DFT results

Crystal  System  Functional  Remark  Result
GaP  As interstitial, q = -1, defect density 1×10²⁰ cm⁻³, without phonon-carrier scattering  PBEsol (partly with r2SCAN force constants) + T-matrix and Boltzmann transport  the same calculation in r2SCAN missed its lab check on dopants that give free carriers; the defect's scattering is probably a little low; from a small supercell, whose images affect the defect strongly  reduction in lattice thermal conductivity at 300 K 78 %; increase in inverse thermal conductivity at 300 K 38 m K/kW
the reaction HCOOH* → HCOO* + H* on Mo(110) precovered with 2.3 acac per nm²  1.75 nm² cell, acac: acetylacetonate  rev-vdW-DF2  this method missed its lab check on clean surfaces' barriers; the layer has a lower arrangement that the search missed; any barrier to entering the layer is left out  apparent activation barrier, referenced to the gas-phase reactant -0.83 eV
reaction Ru(Me-amd)2(CO)2* → Ru(Me-amd)(CO)2* + Me-amd* on Ru(10-15) precovered with 23.6 B per nm²  1.69 nm² cell, Me-amd: N,N'-dimethylacetamidinate  harmonic transition-state theory on RPBE//rev-vdW-DF2  the search may have missed a lower arrangement of the layer; the barrier may be too low, as DFT didn't follow the whole path  log10 k_fwd (s⁻¹) at 200 °C -7.2; log10 k_fwd (s⁻¹) at 300 °C -3.6; log10 k_fwd (s⁻¹) at 400 °C -1.2; common logarithm of the rate constant of the back reaction in s⁻¹ per site, at 300 °C and unit coverages -31.2; log10 of the fraction of gas-phase collisions with the surface that lead to reaction at 300 °C -14.4
Zn on Si's site near the interface of amorphous SiO2 on amorphous InGaZnO4  0.8 Å into the amorphous SiO2 from interface 2, at a site bonded to 4 O  HSE06  one site in one model; this method missed its lab check  one third of the trace of the 17O hyperfine tensor A, atom with the most spin, charge state -1 -58.8 MHz